{"formula": "the transition state of the gas-phase oxidative addition Co(CH2CHCH2)(CO)2 + H2 → CoH2(CH2CHCH2)(CO)2", "case": "singlet path, step 2 of 2", "xc": "ωB97X-D3(BJ)", "magnitude of the imaginary frequency [cm-1]": 377, "total Hirshfeld charge on the first reactant's atoms [e]": 0.05}